Computed values

We ran PET-MAD-S 1.6 (machine-learned potential) on LaYCuZn (space group F-43m) and found that its lowest optical phonon frequency at Γ (imaginary shown as negative) is 73.79 cm⁻¹.